DFT results

- N vacancy near the interface of SiO2 on Si3N4 (model 2), 1.2 Å into the amorphous Si3N4 from interface 2, at a site bonded to 3 Si: r2SCAN meta-GGA (remark: one site in one model; a metastable level in HSE06; the same calculation in HSE06 missed its lab check) 0/-1 trap level above the valence band edge of amorphous Si3N4 0.87 eV